## PbSiGe₆ (I4̄)
GFN1-xTB (tight binding) results
density of electronic states g(E) within roughly 0.2 eV on either side of the Fermi level: 0.040 states/eV per atom

## NbNiGe (I4/mmm)
hybrid DFT (HSE06) results
density of electronic states g(E) within roughly 0.2 eV on either side of the Fermi level: 0.519 states/eV per atom

## SrAu₂In₅ (C2/m)
hybrid DFT (HSE06) results
density of electronic states g(E) within roughly 0.2 eV on either side of the Fermi level: 0.295 states/eV per atom

## Ag₂NiSn (P4/mmm), on the lattice of Cu2NiSn
WC results
density of electronic states g(E) within roughly 0.2 eV on either side of the Fermi level: 0.381 states/eV per atom
average Fermi velocity: 8.028 10⁵ m/s
maximum spin magnetic moment on a single atom: 0.000 μB